Simulation summary

Calculations on the product complex of the gas-phase ligand exchange Rh(C2H4)2(acac) + Si2H6 → RhH(C2H4)2 + CH3C(O)CHC(CH3)OSiH2SiH3 (singlet; acac: acetylacetonate) with ωB97X-D3(BJ) yield a Rh-H Mayer bond order (additional bond between the two reactants) of 0.50, a C-Si distance (additional bond between the two reactants) of 2.81 Å, a C-Si Mayer bond order (additional bond between the two reactants) of 0.16 and a total Hirshfeld charge on the first reactant's atoms of 0.29 e.